First-principles data

Compound  Case  Theory  Remark  Long-term energy change, relaxed F-bearing slab and sputtered species at rest, relative to the intact slab plus the free F projectile [eV]
F-passivated 2×1 Si(100) surface with each dimer atom capped by a single F  one impact of a neutral 5 eV F atom, at normal incidence onto a 0 K slab, aimed 0.1 Å from the highest Si, flight line 0.59 Å from F (height 1.5 Å above the top) and 0.10 Å from Si (at the top)  r2SCAN meta-GGA  not checked against measurements; one trajectory, not a mean  -3.86